First-principles data

Ga$_{2}$Al$_{3}$InTe$_{3}$Se$_{3}$ (Cm) by MS1 (remark: doubtful: it includes the strain energy of another functional's geometry) → ΔE$_{mix}$ vs. Cm InGa$_{5}$Te$_{3}$Se$_{3}$ and Cm InAl$_{5}$Te$_{3}$Se$_{3}$ -1.482 meV per atom